Al3Ru2 (I4/mmm), Ge solute, element-rich limits at μ_i = μ_i(pure element) or where a vacancy formation energy reaches zero, other compounds neglected | r²SCAN (remark: this method missed its lab check; this route is in doubt) | equilibrium activation energy of diffusion by Ru vacancies, from its most stable site (Ru-rich): 8.42 eV | equilibrium activation energy of diffusion by Al vacancies, from its most stable site (Ru-rich): 2.85 eV | equilibrium activation energy of diffusion by Ru vacancies, from its most stable site (Al-rich): 3.38 eV | equilibrium activation energy of diffusion by Al vacancies, from its most stable site (Al-rich): 4.18 eV